DFT results

hexagonal delafossite CuScO₂, Pt replacing Cu (Pt_Cu), substituted fraction x = 1/8 by HSE06 -> calculated widest gap near the Fermi level 1.747 eV, calculated gap between filled and empty levels 0.527 eV, net spin moment of the cell 1 μB, largest spin moment on one atom 0.318 μB; vs experiment: undoped CuScO2 (phase not stated): band gap 3.5 eV